Simulation summary

LAK with a full core hole on r2SCAN geometries predicts that an O atom (neighbours Ga at 1.91 Å (which has 4 O), Zn at 2.08 Å (4 O), In at 2.25 Å (5 O), In at 2.31 Å (5 O); 2.26 Å from the defect) at an O vacancy (charge +2; the missing O was bonded to 1 In and 2 Ga; nearest metals In at 2.2 Å, Ga at 2.2 Å, Ga at 2.3 Å, In at 3.4 Å and Zn at 3.4 Å) in amorphous phase of In-Ga-Zn-O with 2:3:1 cation stoichiometry (1 eV broadening, energy scale calibrated to ZnO's measured peak) (remark: such values missed their lab check; a learned potential made the glass) has an O K-edge XANES onset energy at σ = 0.25 Mb of 531.76 eV, a normalized first moment of the O K-edge XAS spectrum over 528–548 eV of 538.17 eV, a 1st peak energy in O K-XANES (of 2 peaks) of 534.4 eV and an O K-edge absorption peak energy (2nd of 2 peaks) of 538.1 eV. LAK with a full core hole on r2SCAN geometries gives an O atom (neighbours Ga at 1.87 Å (which has 5 O), In at 1.99 Å (5 O), In at 2.17 Å (6 O); 2.56 Å from the defect) at an O vacancy (charge +2; the missing O was bonded to 2 In and 2 Ga; nearest metals In at 2.2 Å, Ga at 2.3 Å, Ga at 2.4 Å, In at 2.7 Å and Ga at 3.3 Å) in amorphous InGaZnO4 (1 eV broadening, energy scale calibrated to ZnO's measured peak) (remark: such values missed their lab check; a learned potential made the glass) an O K-edge XANES onset energy at σ = 0.25 Mb of 530.73 eV, a normalized first moment of the O K-edge XAS spectrum over 528–548 eV of 538.53 eV, a 1st peak energy in O K-XANES (of 3 peaks) of 534.5 eV, an O K-edge absorption peak energy (2nd of 3 peaks) of 537.6 eV and a position of the 3rd of 3 oxygen K-edge X-ray absorption peaks of 540.5 eV. r2SCAN with a full core hole gives an O atom (neighbours Ga at 1.82 Å (which has 4 O), Ga at 1.91 Å (4 O), Ga at 1.92 Å (4 O); 1.72 Å from the defect) at an O vacancy (charge +2; the missing O was bonded to 2 Ga and 1 Zn; nearest metals Ga at 1.8 Å, Zn at 2.3 Å, Ga at 2.4 Å, Ga at 3.1 Å and Ga at 3.1 Å) in amorphous ternary oxide containing gallium and zinc in a mole ratio of 2 to 1 (1 eV broadening, energy scale calibrated to ZnO's measured peak) (remark: such values missed their lab check; a learned potential made the glass) an O K-edge XANES onset energy at σ = 0.25 Mb of 532.92 eV, a normalized first moment of the O K-edge XAS spectrum over 528–548 eV of 538.80 eV and an energy of the sole O K-edge XANES peak of 534.2 eV. r2SCAN with half a core hole predicts that an O atom (neighbours Ga at 1.84 Å (which has 4 O), Ga at 1.85 Å (5 O), Ga at 1.95 Å (5 O)) in amorphous ternary oxide containing indium and gallium in a mole ratio of 1 to 5 (defect-free, quenched sample 2, 1 eV broadening, energy scale calibrated to ZnO's measured peak) (remark: such values missed their lab check; a learned potential made the glass) has an O K-edge XANES onset energy at σ = 0.25 Mb of 533.20 eV, a normalized first moment of the O K-edge XAS spectrum over 528–548 eV of 539.40 eV, a 1st peak energy in O K-XANES (of 2 peaks) of 535.0 eV and an O K-edge absorption peak energy (2nd of 2 peaks) of 539.2 eV. r2SCAN with a full core hole predicts that an O atom (neighbours Ga at 1.84 Å (which has 4 O), In at 2.07 Å (5 O), In at 2.24 Å (6 O)) in amorphous ternary oxide containing indium and gallium in a mole ratio of 1 to 1 (defect-free, quenched sample 6, 1 eV broadening, energy scale calibrated to ZnO's measured peak) (remark: such values missed their lab check; a learned potential made the glass) has an O K-edge XANES onset energy at σ = 0.25 Mb of 531.84 eV, a normalized first moment of the O K-edge XAS spectrum over 528–548 eV of 538.30 eV, a 1st peak energy in O K-XANES (of 4 peaks) of 533.8 eV, an O K-edge absorption peak energy (2nd of 4 peaks) of 536.3 eV, a position of the 3rd of 4 oxygen K-edge X-ray absorption peaks of 538.7 eV and an E_peak (O K-edge XAS, peak 4 of 4) of 542.9 eV. LAK with a full core hole on r2SCAN geometries gives the mean spectrum of 8 random O atoms in amorphous In-Ga-Zn oxide (In:Ga:Zn = 1:1:4) (defect-free, quenched sample 6, 1 eV broadening, energy scale calibrated to ZnO's measured peak) (remark: such values missed their lab check; a learned potential made the glass) an O K-edge XANES onset energy at σ = 0.25 Mb of 532.13 eV, a normalized first moment of the O K-edge XAS spectrum over 528–548 eV of 538.62 eV and an energy of the sole O K-edge XANES peak of 534.6 eV. LAK with a full core hole on r2SCAN geometries predicts that an O atom (neighbours Ga at 1.86 Å (which has 5 O), Zn at 2.01 Å (4 O), In at 2.08 Å (5 O)) in amorphous phase of In-Ga-Zn-O with 2:1:2 cation stoichiometry (defect-free, quenched sample 5, 1 eV broadening, energy scale calibrated to ZnO's measured peak) (remark: such values missed their lab check; a learned potential made the glass) has an O K-edge XANES onset energy at σ = 0.25 Mb of 531.70 eV, a normalized first moment of the O K-edge XAS spectrum over 528–548 eV of 538.35 eV, a 1st peak energy in O K-XANES (of 3 peaks) of 533.8 eV, an O K-edge absorption peak energy (2nd of 3 peaks) of 536.2 eV and a position of the 3rd of 3 oxygen K-edge X-ray absorption peaks of 543.1 eV. r2SCAN with half a core hole gives an O atom (neighbours Zn at 1.91 Å (which has 4 O), Zn at 1.95 Å (4 O), Zn at 2.00 Å (4 O), Ga at 2.08 Å (5 O)) in amorphous Ga-Zn oxide (Ga:Zn = 1:5) (defect-free, quenched sample 1, 1 eV broadening, energy scale calibrated to ZnO's measured peak) (remark: such values missed their lab check; a learned potential made the glass) an O K-edge XANES onset energy at σ = 0.25 Mb of 532.14 eV, a normalized first moment of the O K-edge XAS spectrum over 528–548 eV of 538.99 eV, a 1st peak energy in O K-XANES (of 2 peaks) of 535.1 eV and an O K-edge absorption peak energy (2nd of 2 peaks) of 537.6 eV. LAK with a full core hole on r2SCAN geometries gives the mean spectrum of 8 random O atoms in amorphous phase of In-Ga-Zn-O with 3:1:1 cation stoichiometry (defect-free, quenched sample 5, 1 eV broadening, energy scale calibrated to ZnO's measured peak) (remark: such values missed their lab check; a learned potential made the glass) an O K-edge XANES onset energy at σ = 0.25 Mb of 531.65 eV, a normalized first moment of the O K-edge XAS spectrum over 528–548 eV of 538.31 eV, a 1st peak energy in O K-XANES (of 2 peaks) of 534.2 eV and an O K-edge absorption peak energy (2nd of 2 peaks) of 537.7 eV. r2SCAN with half a core hole predicts that an O atom (neighbours Zn at 1.99 Å (which has 4 O), In at 2.16 Å (5 O), In at 2.17 Å (6 O), In at 2.46 Å (3 O); 2.4 Å from the defect) at an O vacancy (charge 0; the missing O was bonded to 3 In and 1 Ga; nearest metals In at 1.4 Å, Ga at 2.1 Å, In at 2.3 Å, In at 2.6 Å and Zn at 3.3 Å) in amorphous phase of In-Ga-Zn-O with 3:2:1 cation stoichiometry (1 eV broadening, energy scale calibrated to ZnO's measured peak) (remark: such values missed their lab check; a learned potential made the glass; it may ionize in a larger cell) has an O K-edge XANES onset energy at σ = 0.25 Mb of 531.08 eV, a normalized first moment of the O K-edge XAS spectrum over 528–548 eV of 537.99 eV, a 1st peak energy in O K-XANES (of 2 peaks) of 533.7 eV and an O K-edge absorption peak energy (2nd of 2 peaks) of 538.5 eV. r2SCAN with a full core hole gives an O atom (neighbours Ga at 1.85 Å (which has 4 O), Zn at 1.92 Å (4 O), Zn at 2.02 Å (4 O)) in amorphous ternary oxide containing gallium and zinc in a mole ratio of 1 to 1 (defect-free, quenched sample 5, 1 eV broadening, energy scale calibrated to ZnO's measured peak) (remark: such values missed their lab check; a learned potential made the glass) an O K-edge XANES onset energy at σ = 0.25 Mb of 532.36 eV, a normalized first moment of the O K-edge XAS spectrum over 528–548 eV of 538.65 eV, a 1st peak energy in O K-XANES (of 4 peaks) of 534.2 eV, an O K-edge absorption peak energy (2nd of 4 peaks) of 537.9 eV, a position of the 3rd of 4 oxygen K-edge X-ray absorption peaks of 543.2 eV and an E_peak (O K-edge XAS, peak 4 of 4) of 545.5 eV. LAK with a full core hole on r2SCAN geometries predicts that an O atom (neighbours Ga at 1.81 Å (which has 4 O), Ga at 1.92 Å (5 O), In at 2.15 Å (6 O)) in amorphous In-Ga-Zn oxide (In:Ga:Zn = 1:4:1) (defect-free, quenched sample 6, 1 eV broadening, energy scale calibrated to ZnO's measured peak) (remark: such values missed their lab check; a learned potential made the glass) has an O K-edge XANES onset energy at σ = 0.25 Mb of 532.18 eV, a normalized first moment of the O K-edge XAS spectrum over 528–548 eV of 538.76 eV, a 1st peak energy in O K-XANES (of 3 peaks) of 534.4 eV, an O K-edge absorption peak energy (2nd of 3 peaks) of 540.0 eV and a position of the 3rd of 3 oxygen K-edge X-ray absorption peaks of 542.9 eV. LAK with a full core hole on r2SCAN geometries predicts that an O atom (neighbours In at 1.99 Å (which has 4 O), In at 2.02 Å (5 O), Ga at 2.05 Å (5 O); 2.85 Å from the defect) at an O vacancy (charge +2; the missing O was bonded to 1 In and 2 Ga; nearest metals Ga at 2.4 Å, In at 2.5 Å, Ga at 2.5 Å, In at 3.1 Å and Ga at 3.6 Å) in amorphous ternary oxide containing indium and gallium in a mole ratio of 1 to 2 (1 eV broadening, energy scale calibrated to ZnO's measured peak) (remark: such values missed their lab check; a learned potential made the glass; includes a lasting rearrangement of the glass) has an O K-edge XANES onset energy at σ = 0.25 Mb of 530.35 eV, a normalized first moment of the O K-edge XAS spectrum over 528–548 eV of 538.71 eV, a 1st peak energy in O K-XANES (of 4 peaks) of 533.4 eV, an O K-edge absorption peak energy (2nd of 4 peaks) of 538.3 eV, a position of the 3rd of 4 oxygen K-edge X-ray absorption peaks of 540.2 eV and an E_peak (O K-edge XAS, peak 4 of 4) of 543.3 eV. r2SCAN with half a core hole predicts that an O atom (neighbours Ga at 1.78 Å (which has 4 O), Ga at 1.83 Å (5 O)) in Ga2O3 in the amorphous state (defect-free, quenched sample 7, 1 eV broadening, energy scale calibrated to ZnO's measured peak) (remark: such values missed their lab check; a learned potential made the glass) has an O K-edge XANES onset energy at σ = 0.25 Mb of 532.27 eV, a normalized first moment of the O K-edge XAS spectrum over 528–548 eV of 538.68 eV, a 1st peak energy in O K-XANES (of 3 peaks) of 535.0 eV, an O K-edge absorption peak energy (2nd of 3 peaks) of 536.9 eV and a position of the 3rd of 3 oxygen K-edge X-ray absorption peaks of 540.5 eV. r2SCAN with half a core hole predicts that an O atom (neighbours Ga at 1.83 Å (which has 4 O), In at 2.07 Å (5 O), In at 2.18 Å (6 O)) in amorphous phase of In-Ga-Zn-O with 5:1:3 cation stoichiometry (defect-free, quenched sample 5, 1 eV broadening, energy scale calibrated to ZnO's measured peak) (remark: such values missed their lab check; a learned potential made the glass) has an O K-edge XANES onset energy at σ = 0.25 Mb of 532.22 eV, a normalized first moment of the O K-edge XAS spectrum over 528–548 eV of 538.43 eV, a 1st peak energy in O K-XANES (of 2 peaks) of 534.5 eV and an O K-edge absorption peak energy (2nd of 2 peaks) of 537.3 eV. r2SCAN with half a core hole gives an O atom (neighbours In at 2.04 Å (which has 4 O), In at 2.07 Å (5 O), In at 2.13 Å (5 O); 2.83 Å from the defect) at an O vacancy (charge +2; the missing O was bonded to 3 In; nearest metals In at 2.3 Å, In at 2.4 Å, In at 3.3 Å, In at 3.4 Å and In at 4.0 Å) in In2O3 in the amorphous state (1 eV broadening, energy scale calibrated to ZnO's measured peak) (remark: such values missed their lab check; a learned potential made the glass; includes a lasting rearrangement of the glass) an O K-edge XANES onset energy at σ = 0.25 Mb of 531.49 eV, a normalized first moment of the O K-edge XAS spectrum over 528–548 eV of 538.45 eV, a 1st peak energy in O K-XANES (of 4 peaks) of 533.7 eV, an O K-edge absorption peak energy (2nd of 4 peaks) of 537.3 eV, a position of the 3rd of 4 oxygen K-edge X-ray absorption peaks of 542.3 eV and an E_peak (O K-edge XAS, peak 4 of 4) of 547.2 eV.